Calculated properties

Task: estimate the rVV10 result for hexagonal ordered InSe0.5S0.5 (space group P63mc, no. 186).
Answer: C33 40.58 GPa, C44 8.10 GPa and Hill-averaged Poisson ratio 0.296

Task: estimate the rev-vdW-DF2 result for trigonal InBNSb (space group P3m1, no. 156).
Answer: C33 202.5 GPa, C44 26.05 GPa, Hill-averaged Poisson ratio 0.283, speed of sound (longitudinal, polycrystalline) 4.802 km s⁻¹, transverse wave speed cT in a polycrystalline solid 2.643 km s⁻¹ and elastic Debye temperature θD 335.0 K

Task: estimate the DFT-r2SCAN result for hexagonal lanthanum thorium ruthenium boride LaThRu6B4 (space group P6/mmm, no. 191).
Answer: C33 374.4 GPa, C44 91.02 GPa, ΔH_mix relative to ThRu3B2 (P6/mmm) and LaRu3B2 (P6/mmm) -0.454 meV per atom, Hill-averaged Poisson ratio 0.305, speed of sound (longitudinal, polycrystalline) 5.951 km s⁻¹ and transverse wave speed cT in a polycrystalline solid 3.151 km s⁻¹

Task: estimate the DFT-PBEsol result for hexagonal zirconium tungsten carbide ZrWC2 (space group P-6m2, no. 187).
Answer: C33 629.7 GPa and C44 125.4 GPa

Task: estimate the DFT-PBEsol result for Cs5ClBr4 (space group I4/m).
Answer: C33 30.78 GPa and C44 3.12 GPa

Q: What does DFT-PBEsol give for tetragonal Pb3STe2 (space group I4/mmm, no. 139)?
A: The C33 is 127.0 GPa, the C44 is 14.58 GPa, the Hill-averaged Poisson ratio is 0.260, the speed of sound (longitudinal, polycrystalline) is 3.211 km s⁻¹, the transverse wave speed cT in a polycrystalline solid is 1.828 km s⁻¹ and the elastic Debye temperature θD is 192.6 K.

Q: What does DFT-PBEsol give for tetragonal hafnium titanium nitride Hf5TiN6 (space group P4/mmm, no. 123)?
A: The C33 is 618.2 GPa, the C44 is 129.1 GPa and the Hill-averaged Poisson ratio is 0.249.

Q: What does DFT (LDA) give for trigonal intermetallic PtNi2Cu2Al5 (space group P3m1, no. 156)?
A: The C33 is 245.5 GPa, the C44 is 68.56 GPa, the Hill-averaged Poisson ratio is 0.296, the speed of sound (longitudinal, polycrystalline) is 5.830 km s⁻¹, the transverse wave speed cT in a polycrystalline solid is 3.138 km s⁻¹ and the elastic Debye temperature θD is 435.6 K.